{"formula": "SbP3O4F4", "sg": "P1", "xc": "rVV10", "remark": "doubtful", "mean electron effective mass [electron masses]": 1.48}
{"formula": "AuAg₂Na₃C₆", "sg": "C2/m, No. 12", "xc": "DFT (r2SCAN)", "mean electron effective mass [electron masses]": 0.33}
{"formula": "Cu₃Y₂LaO₆", "sg": "C2/m, No. 12", "xc": "N12", "remark": "doubtful", "mean electron effective mass [electron masses]": 0.96}
{"formula": "ordered Mg₀.₂₅Zn₀.₇₅S₀.₅Te₀.₅", "sg": "R3m, No. 160", "xc": "OFR2", "mean electron effective mass [electron masses]": 0.16}